| formula | symmetry | functional | energy of mixing from CSi7 and GeSi7 in the Pm structure [meV/atom] |
|---|---|---|---|
| GeCSi14 | Pm | PBE | 20.28 |